Formula  Space group  System  Method  Vacuum work function [eV]
Ni2TiSn  Fm-3m  (111) surface, ending in Ti over Ni  r²SCAN  3.23
La3Y2Mg3  Immm, orthorhombic  (013) surface plane, terminated by half a plane of Mg over Mg and Y  r²SCAN  3.05
Y3Pd4  R-3, rhombohedral  (10-11) surface plane, terminated by Y over Pd and Pd  r²SCAN  3.35
YMg11Pd  C2/m, monoclinic  (021) surface plane, terminated by Mg over Mg and Mg3Pd  r²SCAN  3.72
ZrTa2C  Cmmm, orthorhombic  (110) surface plane, terminated by Zr over Ta  r²SCAN  3.05
CeCo2Ge2  I4/mmm, tetragonal  (001) surface plane, terminated by Ge over 2 Co  r²SCAN  4.79
ScFe4Si2  Pnnm  (100) surface, ending in Fe over Fe and Si  r²SCAN  4.13
Fe2MnGa  I4/mmm, tetragonal  (101) surface plane, terminated by Fe over Ga  r²SCAN  3.79
Ca2Cu2Al3  C2/m, monoclinic  (001) surface plane, terminated by half a plane of Al over Cu  r²SCAN  3.75
RhH  Fm-3m, cubic  (110) surface plane, terminated by half a plane of RhH over RhH  r²SCAN  4.84
V2Ru  I4/mmm, tetragonal  (001) surface plane, terminated by V over V  r²SCAN  3.87
ZrCoP  Pnma  (210) surface, ending in P over Zr  r²SCAN  3.93
YNiAl  P-62m  (10-10) surface, ending in Y over Ni  r²SCAN  3.02
Zr5Pb3Sb  P63/mcm, hexagonal  (0001) surface plane, terminated by Zr2Sb over Zr3Pb3  r²SCAN  3.36
Ba5SrAu5  C2/m, monoclinic  (001) surface plane, terminated by Ba over BaAu  r²SCAN  2.31
orthorhombic Y3Ge5  -  (031) surface plane, terminated by Ge over Ge and 3 Y  r²SCAN  3.81
SrPtCuGa2  P4/nmm, tetragonal  (001) surface plane, terminated by Ga over 2 Cu  r²SCAN  4.41
UPtGe  Imm2, orthorhombic  (001) surface plane, terminated by half a plane of Pt over U  r²SCAN  3.79
Cr3Si-type Mo3Sn  -  (110) surface plane, terminated by Mo over Mo and Mo  r²SCAN  3.96
Ba2Zr6O13  C2/m, monoclinic  (010) surface plane, terminated by Ba2Zr6O13 over Ba2Zr6O13  r²SCAN  1.73
LaMgPtGe2  I-4m2  (001) surface, ending in half a plane of La over Ge  r²SCAN  2.52
Th3P4-type La3Se4  -  (110) surface plane, terminated by half a plane of Se over La  r²SCAN+rVV10  3.30
La-123 (Ba2LaCu3O7)  -  (100) surface plane, terminated by Cu3O5 over Ba2LaO2  r²SCAN  6.26
Co6Al5Si  Cmmm  (001) surface, ending in 3 Co over Al2Si  r²SCAN  4.34
Zr5Pd9P7  Amm2  (010) surface, ending in half a plane of Zr over P  r²SCAN  3.54
Zr2Zn  I4/mmm, tetragonal  (001) surface plane, terminated by Zr over Zn  r²SCAN  4.05
ScRuGe  P-62m, hexagonal  (11-21) surface plane, terminated by RuGe over Sc  r²SCAN  4.22
Nb7B6C3  Cmmm, orthorhombic  (001) surface plane, terminated by Nb5C2 over Nb2B6C  r²SCAN  4.23
Nb2SnC MAX phase  P63/mmc, hexagonal  (10-10) surface plane, terminated by Sn (out of Nb2Sn) over 2 Nb (out of Nb2Sn) and 2 C  r²SCAN  3.72
Pd5InAs  P4/mmm, tetragonal  (100) surface plane, terminated by half a plane of Pd2In over Pd3As  r²SCAN  4.46
Zn2SiO5  Imm2, orthorhombic  (110) surface plane, terminated by half a plane of O over ZnO  r²SCAN  6.98
Sr6Ga5N  R-3c, rhombohedral  (10-11) surface plane, terminated by Ga over Ga, Sr, SrGa (out of Sr2Ga) and Sr  r²SCAN  2.91